Simulation summary

Ti3Co2Cu (P4/mmm, No. 123)
functional: HSE
mean atomic volume: 13.2 Å³ per atom

Mo3Sb (Pm-3n, No. 223), ε_biax = +3% in the (001) plane, all other strains zero
functional: PET-MAD-S 1.6 (machine-learned potential)
strain-induced change in total energy: 45.40 meV atom⁻¹
direction-averaged in-plane stress σip (positive for tension): 14.16 GPa